DFT results

alpha-quartz SiO2 (space group P3221), tin–oxygen defect pair (Sn_{Si}–O_{i}), in its lowest form at each charge by DD-r2SCAN (remark: not checked against measurements) => transition level ε(2+/+) measured from the VBM 2.30 eV, dε(+2/+1)/dP, referenced to the VBM 45 meV/GPa, ∂(E_CBM − ε(+2/+1))/∂P 84 meV/GPa
InAl3As4 (space group P-43m), interstitial Pt, an ordered alloy by DD-RSH-CAM (remark: a lower state may be missing; spin-orbit coupling matters here, and is left out; less sure for a partly filled d or f shell; a charge may not be stable; this method missed its lab check) => transition level ε(0/-) measured from the VBM 2.18 eV, transition level ε(0/-) measured down from the CBM 0.07 eV
MgZnSe2 (space group P-4m2), Pd on Zn's site, an ordered alloy by DD-RSH-CAM (remark: less sure for a partly filled d or f shell) => transition level ε(+/0) measured from the VBM 0.62 eV, transition level ε(+/0) measured down from the CBM 3.13 eV, transition level ε(0/-) measured from the VBM 1.91 eV, transition level ε(0/-) measured down from the CBM 1.84 eV
alpha-Al2O3, tantalum interstitial (Ta_{i}), net spin 1 μB at charge 0 and 2 μB at charge -1, in a metastable form at charge 0 by DD-r2SCAN (remark: one charge is never the lowest (negative U); the spin is unsure) => transition level ε(0/-) measured from the VBM 8.38 eV, transition level ε(0/-) measured down from the CBM 1.77 eV